| formula | method | E − E(P31c) [meV atom⁻¹] |
|---|---|---|
| cubic Si₃N₄ | MACE-MPA-0+D3(BJ) (machine-learned potential) | 80.69 |